At the one-shot HSE06 on r2SCAN+rVV10 orbitals and geometries level, a freestanding (100)-oriented Hf₀.₅Zr₀.₅O₂ thin film 6 cation layers thick, cut from the ferroelectric orthorhombic Pca2_1 phase (polar axis c, Hf and Zr in alternate planes, 1×2 cell, bare, doped with 2 Ga for Hf and 1 O vacancy per 51 Å² cell, dopants in the outermost cation layer at the face with the lower vacuum level before doping) (remark: the same calculation in r2SCAN+rVV10 missed its lab check; the doped film is only metastable; the doped film is only metastable with the dopants in the middle) shows a segregation energy from the film's middle (negative if favorable) of -1.242 eV per Ga.